rutile polymorph of TiO2, coherently strained (001) film, biaxial ε∥ = -0.5%, P42/mnm symmetry / r2SCAN+rVV10 (remark: not checked against measurements) / VBM O fraction 0.98 / Ti-projected weight of the conduction band edge 0.97
aluminum-doped TiO2 anatase (4 Al in place of titanium and 2 vacant oxygen sites in 16 formula units), lowest-energy arrangement identified, zero stress, space group P-1 / r2SCAN+rVV10 (remark: not checked against measurements; a lower form of the anatase cell exists) / VBM O fraction 0.96 / Ti-projected weight of the conduction band edge 0.91 / O-projected weight of the conduction band edge 0.08
rutile polymorph of TiO2, (101) film, in-plane lattice fixed 50% of the way from stress-free to that of IrO2, P21/c structure / r2SCAN+rVV10 (remark: not checked against measurements) / VBM O fraction 0.97 / Ti-projected weight of the conduction band edge 0.96
SrTiO3 perovskite, Cc phase, epitaxially strained in the (111) plane to match SrRuO3 / r2SCAN+rVV10 (remark: not checked against measurements) / VBM O fraction 0.98 / Ti-projected weight of the conduction band edge 0.93